Simulation summary

## O₄SnV (Cmmm), element: V
harmonic phonons (r2SCAN, with PBEsol+U's Born charges) results
r2SCAN rms vibrational amplitude of V per Cartesian direction at 0 K: 0.0385 angstrom
r2SCAN rms vibrational amplitude of V per Cartesian direction at 298 K: 0.065 angstrom